r2SCAN molecular dynamics gives the recoil ejection of Cl from the surface of H/Si0.5Ge0.5(100)-(2×1) (1 H per dimer atom) + HCl (4.9 nm⁻²) (kick along the outward normal to the Cl atom, which has 1 Cl-Si bond to the surface and is outermost, 1.22 nm² cell at 0 K, one trajectory after a recoil of 4.294 eV, the departing fragment being the kicked atoms with any ligands that hung on them, less any that have broken away) a maximum restoring force on the departing fragment of 2.71 eV/Å and a rise of the departing fragment at the peak restoring force of 1.71 Å.